First-principles data

An O atom (bonded to 4 In; 2.96 Å from the defect) (the higher in shift of 2 such) at an O vacancy (charge 0; the missing O was bonded to 3 In; nearest metals In at 1.7 Å, In at 2.1 Å, In at 2.1 Å, In at 3.1 Å and In at 3.6 Å) in non-crystalline In–Ga–Zn oxide with [In]:[Ga]:[Zn] = 10:1:1 was studied in r2SCAN (remark: not checked against measurements; a learned potential made the glass; with the core hole its sign may differ), where its initial-state O 1s binding-energy shift (relative to its element's mean in the defect-free film) equals 0.22 eV and its initial-state O 1s binding-energy shift (relative to the same atom without the defect) equals 0.00 eV.
zb-Ga₀.₇₅Sc₀.₂₅N:Al with Al on 8.33% of cation sites (fully relaxed, single Ga₃₂Sc₁₂Al₄N₄₈ SQS) was studied in r²SCAN+rVV10, where its volume per cation site equals 23.90 Å³.
An O atom (bonded to 1 In, 1 Ga and 1 Zn; 3.24 Å from the defect) at an O vacancy (charge +2; the missing O was bonded to 1 In, 2 Ga and 1 Zn; nearest metals In at 2.2 Å, Zn at 2.4 Å, Ga at 2.5 Å, Ga at 2.8 Å and In at 3.1 Å) in amorphous InGaZnO4 (cooled at 3 K/ps) was studied in r2SCAN (remark: such values missed their lab check; a learned potential made the glass), where its quadrupole coupling C_Q of ¹⁷O equals 5.60 MHz and its field-gradient asymmetry η equals 0.46.
Within PBE0-D3(BJ), gaseous MgCp(OMe) is found to have a dipole moment of 1.26 D, a HOMO energy of -6.69 eV, a calculated HOMO-LUMO gap of 6.14 eV, a zero-point energy of 327.6 kJ/mol, a standard entropy at 298 K of 377 J/(mol K) and a harmonic wavenumber of the strongest infrared band of 1283 cm-1.
Within RPBE//rev-vdW-DF2, c-[C(C)CHCHCHCH]* + O* → c-[C(C)CCHCHCH]* + OH* on Ir(111) is found to have an activation barrier from the separately adsorbed reactants of 1.34 eV.
An N atom (in F4H3MoN2; bonded to H, N and Mo) of the adsorbed product of the step N-MoF5* + N2H4 → N-MoF4(NHNH2)* + HF (earlier: MoF6 binds at N-H and loses F as HF) on β-Si₃N₄(0001) (6.0 NH₂/nm², 6.0 NH/nm²) (adsorbed at an areal density of 0.67/nm²) was studied in PBEsol ΔSCF on r²SCAN+rVV10 geometries (remark: not checked against measurements; the product may have lower forms; less sure, as electrons probably drifted into a level that the hole pulls down), where its core-level N 1s binding-energy shift (relative to N bonded to 2 H and N in gaseous N2H4) equals -2.89 eV.
Ni(111) with adsorbed CH₃CH₂I was studied in rev-vdW-DF2 (remark: this method missed its lab check), where its adsorption energy (negative if bound) equals -1.10 eV and its formation energy (against CH4(g), HI(g) and H2(g)) equals 0.13 eV.
the gas-phase dissociative electron attachment e⁻ + GeMeEt → GeEt⁻ + CH3 was studied in ωB97M-V//ωB97X-D3(BJ) (remark: not checked against measurements), where its thermochemical threshold energy at 0 K equals 1.97 eV.
Within PBE0-D3(BJ)/SMD//B3LYP-D4, the aqueous cleavage of the Si-O bond of Si(OSiH3)2F-OSiH3 (a cluster model of SiO2) by water (helped by NH4⁺) (associative pathway, 3 additional explicit waters, etchant concentration 1 mol/L) (remark: this method missed its lab check; the change with temperature is unreliable) is found to have a log10 of the Eyring rate per bond in s⁻¹ (80 °C, 1 mol/L of etchant) of 1.2.
the gas-phase dissociation Zn(allyl)2⁺ → Zn(allyl)⁺ + allyl was studied in ωB97M-V//ωB97X-D3(BJ) (remark: not checked against measurements), where its dissociation energy at 0 K equals 1.69 eV.
An O atom (bonded to C, and to Cu of the surface) of intact adsorbed acetone on clean Cu(111) surface (adsorbed at an areal density of 1.14/nm²) was studied in r²SCAN ΔSCF on r²SCAN+rVV10 geometries, where its core-level O 1s binding energy (from the Fermi level, calibrated to one measured line) equals 531.86 eV.
Within r2SCAN, H segregated at the Σ7 (21-30)[0001] symmetric tilt grain boundary in hcp Ru (solute concentration at the boundary of 1 atom/0.61 nm²) (remark: only its sign was checked against measurements; the host has moments that may be an artifact) is found to have a Rice-Wang change in the work of separation per solute atom (negative if embrittling) (solute at its most stable site on either fracture surface) of -0.59 eV and a change in the work of separation per area (solute at its most stable site on either fracture surface) of -0.15 J/m².
the gas-phase dissociative ionization e⁻ + Co(MeCp)H → CoH + MeCp⁺ + 2 e⁻ was studied in B2GP-PLYP-D3(BJ)//ωB97X-D3(BJ) (remark: not checked against measurements; spin-contaminated; an electronic state is unsure; a ground state's spin is unsure), where its thermochemical threshold energy at 0 K equals 11.54 eV.
Within ωB97M-V//ωB97X-D3(BJ), gaseous C3F8 (name: octafluoropropane) (remark: the ion is at best metastable) is found to have a C 2p share of the extra electron's orbital in the much stretched anion of 48 %, a F 2p share of the extra electron's orbital in the much stretched anion of 40 %, a share of the extra electron's orbital in the much stretched anion that lies outside the free atoms' occupied shells of 6 % and a root-mean-square radius of the extra electron's orbital in the much stretched anion of 1.5 Å.
a freestanding (111)-oriented ZrO₂ thin film 5 cation layers thick, cut from the ferroelectric orthorhombic Pca2_1 phase (polar axis c, in-plane lattice relaxed, with areas as cut, with 1 × (OH⁻ added on the positive face and H⁺ added on the negative face) per 46 Å² cell) was studied in one-shot HSE06 on r²SCAN+rVV10 orbitals and geometries (remark: this method missed its lab check; sensitive to the arrangement of H; the k-mesh can miss a band edge), where its ionisation energy (from the bulk band edge, polarization's positive face) equals 7.24 eV and its ionisation energy (from the bulk band edge, polarization's negative face) equals 7.27 eV.
the gas-phase ligand exchange MoCl5 + SiH2Cl2 → MoHCl4 + SiHCl3 was studied in transition-state theory with Eckart tunneling on r²SCAN-D4//ωB97X-D3(BJ) (ωB97X-V for some structures) (remark: not checked against measurements), where its log10 of the rate constant in cm³ molecule⁻¹ s⁻¹ (100 °C, high-pressure limit) equals -21.8, its log10 of the rate constant in cm³ molecule⁻¹ s⁻¹ (200 °C, high-pressure limit) equals -20.5, its log10 of the rate constant in cm³ molecule⁻¹ s⁻¹ (300 °C, high-pressure limit) equals -19.6 and its log10 of the rate constant in cm³ molecule⁻¹ s⁻¹ (400 °C, high-pressure limit) equals -18.9.